Simulation summary

Task: estimate the PBE result for Ni<sub>2</sub>SiGe(010) surface (space group Pmc2<sub>1</sub>) (17.3 Å thick film).
Answer: specific surface energy 1.92 J/m²

Task: estimate the PBEsol result for Al<sub>2</sub>CuNi (space group P4/mmm).
Answer: heat of formation -0.45 eV per atom

Task: estimate the PBE result for a (001) slab of strontianite (SrCO<sub>3</sub>) (12.7 Å thick film).
Answer: specific surface energy 0.56 J/m²

Q: What does r2SCAN+rVV10 give for a neutral Sc-on-Ni antisite in half-Heusler NiScSb (24-site supercell) (remark: doubtful)?
A: The cell spin magnetic moment is 0.407 Bohr magnetons and the largest on-site spin moment is 0.070 Bohr magnetons.

Q: What does PBEsol give for a two-dimensional (2D) nanosheet of WSSe?
A: The calculated maximum bandgap in the neighbourhood of the Fermi energy is 1.683 eV and the calculated energy gap between occupied and unoccupied states is 1.683 eV.

Q: What does PBEsol+D3(BJ) give for AgAu(11-20) surface (space group P-6m2) (7.3 Å thick film)?
A: The work function φ is 4.80 eV.

Q: What does r²SCAN give for a slab model of the (11-20) surface of Sn<sub>2</sub>LiAs<sub>2</sub> (approximately 8 Å thick, with Ga on the outermost Sn sites)?
A: The density of states within about 0.2 eV of the Fermi energy is 0.232 states/eV per atom.

Q: What does r²SCAN give for NbTaHf<sub>2</sub>N<sub>4</sub> (space group Pmm2)?
A: The volume per atom is 11.1 Å3/atom.

Task: estimate the HSE06@PBE result for rock-salt LiI(001) surface (5.9 Å thick film).
Answer: calculated band gap 5.15 eV
Measurements on bulk LiI (NaCl structure, Fm-3m) find a band gap of 6.1 eV.

Task: estimate the LAK result for a two-dimensional (2D) nanosheet of MoWTeS<sub>3</sub> (remark: doubtful).
Answer: ionization potential 4.98 eV

Task: estimate the LDA result for a (110) film of PtFe (about 8 Å thick, with Mn for the outermost Fe).
Answer: density of states within about 0.2 eV of the Fermi energy 0.993 states/eV per atom, near-E<sub>F</sub> spin polarization -24.99 % and largest on-site spin moment 3.810 Bohr magnetons

Task: estimate the PBEsol result for a slab model of the (100) surface of Ni<sub>2</sub>Co<sub>2</sub>Fe (~11 Å thick, indexed on the ordered crystal's axes, outermost Co replaced by Cu).
Answer: density of states within about 0.2 eV of the Fermi energy 0.991 states/eV per atom, near-E<sub>F</sub> spin polarization -65.93 % and largest on-site spin moment 2.654 Bohr magnetons

Q: What does r²SCAN give for the (111) surface of C (space group Fd-3m) (8.2 Å film, hydrogen-capped)?
A: The ionization potential is 3.74 eV.

Q: What does PBE give for the (010) surface of K2NaAlAs2 (space group Ibam) (15.1 Å film)?
A: The mean nearest-neighbour (NN) spacing is 2.880 angstrom, the z<sub>max</sub> − z<sub>min</sub> of the slab's atomic positions is 12.81 angstrom and the shortest interatomic contact is 2.558 angstrom.

Q: What does LDA give for a substitutional Hf impurity at the Y site in ZnCuYP<sub>2</sub> (space group P3m1) (site fraction 1/6) (remark: doubtful: it includes the strain energy of another functional's geometry)?
A: The ΔE<sub>sub</sub> is 1.67 eV.

Q: What does r²SCAN give for Ti<sub>2</sub>ZrHfO<sub>8</sub> (space group Imm2)?
A: The volume per atom is 11.5 Å3/atom.

Q: What does PBEsol give for a neutral C-site vacancy in Nb<sub>2</sub>C (space group P-3m1) (biaxial ε<sub>∥</sub> = -1% on (0001), 27 atoms/cell)?
A: The density of states within about 0.4 eV of the Fermi energy is 0.611 states/eV per atom.

Task: estimate the SevenNet-l3i5+D3(BJ) (machine-learned potential) result for tetragonal SiS<sub>2</sub>.
Answer: heat of formation -0.75 eV per atom
In the lab, SiS2 (Ibam) shows a formation enthalpy of -250.6 kJ/mol (298 K).

Q: What does HSE06@PBE give for 3C-SiC(110) surface (space group F-43m) (9.3 Å slab, dangling bonds saturated with H)?
A: The ionization potential is 5.69 eV.

Q: What does LDA give for the (100) surface of CuAl6 (space group C2/m) (11.2 Å film)?
A: The density of states within about 0.2 eV of the Fermi energy is 0.391 states/eV per atom.

Q: What does r²SCAN give for NbFeBa<sub>2</sub>O<sub>6</sub> (space group P4/mmm) (remark: not the ground state)?
A: The density of states within about 0.4 eV of the Fermi energy is 0.102 states/eV per atom, the near-E<sub>F</sub> spin polarization is -36.54 % and the largest on-site spin moment is 3.983 Bohr magnetons.

Task: estimate the PBEsol result for Ni<sub>2</sub>Pt<sub>2</sub>Si<sub>3</sub>Ge (space group I4mm).
Answer: heat of formation -0.50 eV per atom

Q: What does LDA give for O substituting for N (site 1 of 3) in Hf2Nb2CN3 (space group Pm) (under -0.75% of biaxial strain in the (001) plane ({0001} on the underlying hexagonal axes), 16.7% O)?
A: The density of states within about 0.4 eV of the Fermi energy is 0.286 states/eV per atom.

Task: estimate the r2SCAN+D3(BJ) result for As substituting for Te (site 8 of 8) in WMo2SnTe8 (space group Pm) (1 in 16).
Answer: ΔE<sub>sub</sub> 0.52 eV